ZnMoF6 in R-3, (11-20) facet, film 5.2 angstroms in thickness / PBEsol+DMFT / largest paramagnetic-state d-shell local moment at long times 1.893 Bohr magnetons / largest instantaneous d-shell magnetic moment 2.124 Bohr magnetons
B2 TiRu, Gd_Ti center, site fraction 1/16 / PBEsol+DMFT / largest paramagnetic-state d-shell local moment at long times 0.052 Bohr magnetons / largest instantaneous d-shell magnetic moment 1.558 Bohr magnetons
Fe3GaSi2 in P6/mmm / PBEsol+DMFT / largest paramagnetic-state d-shell local moment at long times 1.061 Bohr magnetons / largest instantaneous d-shell magnetic moment 1.927 Bohr magnetons
TaMoCo5Pt in Amm2, Hf_Ta center, site fraction 1/4 / PBEsol+DMFT / largest paramagnetic-state d-shell local moment at long times 0.355 Bohr magnetons / largest instantaneous d-shell magnetic moment 1.789 Bohr magnetons
Sr4MnSnO8 in P4/mmm, Se_O center (next to 1 Sn), site fraction 1/16 / PBEsol+DMFT (remark: not the ground state) / largest paramagnetic-state d-shell local moment at long times 2.991 Bohr magnetons / largest instantaneous d-shell magnetic moment 3.191 Bohr magnetons
HfNb2AlC2 in P63/mmc, Cr_Nb center, x_Cr = 25% / PBEsol+DMFT / largest paramagnetic-state d-shell local moment at long times 1.605 Bohr magnetons / largest instantaneous d-shell magnetic moment 2.437 Bohr magnetons
Ca3Ni8In in R3m, Mn_Ni center (site 3 of 4), x_Mn = 12.5% / PBEsol+DMFT / largest paramagnetic-state d-shell local moment at long times 3.321 Bohr magnetons / largest instantaneous d-shell magnetic moment 3.494 Bohr magnetons
SrNiSn2Ge in I4mm / PBEsol+DMFT / largest paramagnetic-state d-shell local moment at long times 0.030 Bohr magnetons / largest instantaneous d-shell magnetic moment 0.943 Bohr magnetons